Calculated properties

Crystal, Case, Functional, Remark, Length of the new H-Ta bond in the product [Å]
a-Ta2O5 with an OH site density of 4.7 sites/nm², "reaction C5H13O3Si* + H2 → C5H14O3Si + H* at a full inhibitor layer of trimethoxy(propyl)silane (bound by Si(nPr)(OMe)3 + H* → SiC5H13O2* + CH4O; 1.6 per nm²), 1.27 nm² supercell", r²SCAN+rVV10, one patch of a glass that a learned potential made; the slab has a lower form, 1.83